Computed values

Task: estimate the transition-state theory on rev-vdW-DF2//r2SCAN+rVV10 result for the reaction AlMe3 → AlC2H6* + CH3* (AlMe3 = trimethylaluminium) on amorphous SiO2 film surface with an areal OH density of 4.1/nm² (1.45 nm² slab cell, gas phase at 10 Pa) (remark: this method missed its lab check on sticking probabilities; one patch of a glass that a learned potential made; the slab has a lower form; with estimated vibrations).
Answer: log10 of the rate constant of the reaction from the adsorbed state in s⁻¹ (250 °C) -12.7